the (110) monoclinic Cs$_2$Ga$_2$As$_2$O surface (C2/m) (11.4 Å thick) was studied in HISS+SOC, where its calculated minimum direct band gap equals 2.234 eV.
Within LDA, triclinic In$_3$Bi$_3$Se$_3$S$_5$ (P1) (remark: doubtful: it includes the strain energy of another functional's geometry) is found to have a ΔH$_{mix}$ relative to In$_3$Bi$_3$Se$_8$ (R$\bar{3}$m) and In$_3$Bi$_3$S$_8$ (R$\bar{3}$m) of 3.282 meV/atom.
Within r2SCAN, the (100) orthorhombic Cu$_2$AlTeSe$_2$ surface (Cmc2$_1$) (5.9 Å thick) is found to have a near-Fermi-level density of states (DOS, window half-width ≈ 0.2 eV) of 0.843 states/eV per atom.
the (001) orthorhombic Mg$_5$TiIr$_6$ surface (Immm) (19.5 Å thick) was studied in PBEsol, where its near-Fermi-level density of states (DOS, window half-width ≈ 0.2 eV) equals 0.527 states/eV per atom.